Compound & Case & Method & Result \\
\hline
α-cristobalite SiO2(101) with 4.9 single silanols per nm² & reaction O-Zr(NEtMe)(OH)2* + H2O → O-Zr(OH)3* + HNEtMe (co-reactant's ligand exchange; following O-H* + Zr(NEtMe)4 → O-Zr(NEtMe)3* + HNEtMe and then O-Zr(NEtMe)3* + H2O → O-Zr(NEtMe)2(OH)* + HNEtMe and then O-Zr(NEtMe)2(OH)* + H2O → O-Zr(NEtMe)(OH)2* + HNEtMe; the grafted Zr is bonded to one O and one OH of the surface), 1.63 nm² cell & r2SCAN+rVV10 & saddle-point distance R(H···N) of the bond formed in the reaction 1.48 angstrom; saddle-point distance R(Zr···O) of the bond formed in the reaction 2.36 angstrom; TS bond length of the scissile O-H bond 1.11 angstrom; TS bond length of the scissile Zr-N bond 2.16 angstrom; lower bound for the imaginary frequency ν‡ at the saddle point 414 cm⁻¹ \\
unpassivated W(110) surface & reaction NH3 → NH2* + H* (dissociative adsorption), A = 1.13 nm² per surface cell & r2SCAN+rVV10 & TS bond length of the H–N bond that is cleaved 1.31 angstrom; lower bound on the imaginary vibrational wavenumber of the transition state 1300 cm⁻¹ \\